Simulation summary

According to r²SCAN+U, monoclinic YCoB₅O₁₀ (P2₁/c) has an elastic constant C46 of -13.6 GPa. At the DFT-r2SCAN level, cubic Ba₂LaAuO₆ (Fm3̄m) shows an elastic constant C11 of 262 GPa, an elastic constant C12 of 64.6 GPa and an elastic constant C44 of 36.9 GPa. According to DFT-r2SCAN, orthorhombic NbV₂P (Cmcm) has an elastic constant C11 of 340 GPa, an elastic constant C12 of 144 GPa, an elastic constant C13 of 149 GPa, an elastic constant C22 of 369 GPa, an elastic constant C23 of 139 GPa and an elastic constant C33 of 356 GPa. At the DFT-r2SCAN level, AgMg(CO3)2 (P-1) shows an elastic constant C24 of -4.5 GPa, an elastic constant C25 of 1.2 GPa, an elastic constant C26 of 4.6 GPa, an elastic constant C34 of -12.8 GPa, an elastic constant C35 of 3.1 GPa and an elastic constant C36 of 3.0 GPa.